DFT results

Ta4Mo3Mn [P4/mmm] by DFT (r2SCAN) → states at the Fermi level 0.55 per eV per atom
cubic V$_{8}$C$_{7}$ [P4$_{3}$32, No. 212] by DFT (r2SCAN) → states at the Fermi level 0.51 per eV per atom
monoclinic Zr$_{2}$RhAs [P2$_{1}$/m, No. 11] by DFT (r2SCAN) → states at the Fermi level 0.71 per eV per atom
CaCoNiB2 [I-4m2] by DFT (r2SCAN) → states at the Fermi level 0.33 per eV per atom
orthorhombic Mg$_{4}$PdIn$_{2}$ [Cmmm, No. 65] by DFT (r2SCAN) → states at the Fermi level 0.28 per eV per atom
tetragonal Ba$_{3}$LaB$_{24}$ [P4/mmm, No. 123] by DFT (r2SCAN) → states at the Fermi level 0.050 per eV per atom
tetragonal Y$_{2}$Cu$_{2}$Sn [P4/mbm, No. 127] by DFT (r2SCAN) → states at the Fermi level 0.54 per eV per atom
LaMgIr2Ga2 [P-3m1] by DFT (r2SCAN) → states at the Fermi level 0.32 per eV per atom
HfTi2Ag [P4/mmm] by DFT (r2SCAN) → states at the Fermi level 0.73 per eV per atom
AgAuTa2S4 [P-3m1] by DFT (r2SCAN) → states at the Fermi level 0.12 per eV per atom
monoclinic Hf$_{4}$InN [P2/m, No. 10] by DFT (r2SCAN) → states at the Fermi level 0.42 per eV per atom
tetragonal MnFe$_{3}$Ir$_{12}$ [P4/mmm, No. 123] by DFT (r2SCAN) → states at the Fermi level 0.79 per eV per atom
orthorhombic IrGa$_{2}$ [Pnma, No. 62] by DFT (r2SCAN) → states at the Fermi level 0.19 per eV per atom
Nb3V4Sn2 [P-3m1] by DFT (r2SCAN) → states at the Fermi level 0.43 per eV per atom
tetragonal Pd$_{6}$AuAl [P4/mmm, No. 123] by DFT (r2SCAN) → states at the Fermi level 0.88 per eV per atom
tetragonal FePt$_{6}$Al [P4/mmm, No. 123] by DFT (r2SCAN) → states at the Fermi level 0.67 per eV per atom